Crystal	Case	Theory	Remark	Result
amorphous indium gallium zinc oxide with an atomic ratio of In:Ga:Zn = 3:1:2	In atom (bonded to 5 O; 3.68 Å from the defect) at an O vacancy holding two H (charge 0; as two H on metals; the missing O was bonded to 4 In; nearest metals In at 1.9 Å, In at 2.2 Å, In at 2.4 Å, In at 2.4 Å and Ga at 3.4 Å)	HSE06 on r²SCAN geometries	such values missed their lab check, which had only other elements; a learned potential made the glass	nuclear quadrupole interaction constant C_Q(¹¹⁵In) -91 MHz
Zn substituting for Al at the 180° domain wall on (112̄0) in wurtzite AlN	armchair-type IDB, defect with net charge -1e, defect coverage of one per 107 Å², planar wall displacement	r²SCAN+rVV10	not checked against measurements	barrier to domain-wall motion in the defect-free reference, same wall area 2.042 eV
a-InGaO (In:Ga = 1:1)	metal with the most spin at an O vacancy (charge +1)	r²SCAN	not checked against measurements; a learned potential made the glass; this method's Ga and In couplings were 30 to 70% too small in two measured radicals; the isotropic part lacks core polarization; such forms are almost never the stable ones; some sites may ionize in a larger cell; some sites aren't minima in HSE06	isotropic ⁶⁹Ga hyperfine coupling (mean over 14 sites where that is Ga) 1725 MHz; isotropic ⁶⁹Ga hyperfine coupling (lowest of 14 sites where that is Ga) 728 MHz; isotropic ⁶⁹Ga hyperfine coupling (highest of 14 sites where that is Ga) 3431 MHz; scatter (1σ) of the isotropic ⁶⁹Ga hyperfine coupling (over 14 sites where that is Ga) 764 MHz; isotropic ⁶⁹Ga hyperfine coupling (mean over the 11 sites where it's bonded to 3 O) 1827 MHz; isotropic ⁶⁹Ga hyperfine coupling (mean over the 3 sites where it's bonded to 4 O) 1353 MHz
the gas-phase dissociative ionization e⁻ + HfOF2 → HfOF + F⁺ + 2 e⁻	-	r²SCAN-D4//ωB97X-D3(BJ)	not checked against measurements	thermochemical threshold at 0 K 23.83 eV